Calculated properties

1. a-InGaZnO4 at a low density of 5.24 g/cm³, Ga atom (bonded to 3 O and 1 H; to 4 O without the defect; 1.90 Å from the defect) at an O vacancy holding two H (charge +2; as one H on metal and a hydroxyl; the missing O was bonded to 2 Ga and 1 Zn; nearest metals Ga at 1.7 Å, Ga at 1.9 Å, In at 4.0 Å, Ga at 4.0 Å and Zn at 4.2 Å): r2SCAN (remark: such values missed their lab check; a learned potential made the glass) nuclear quadrupole coupling constant C_Q of ⁷¹Ga 39.1 MHz, ηQ 0.15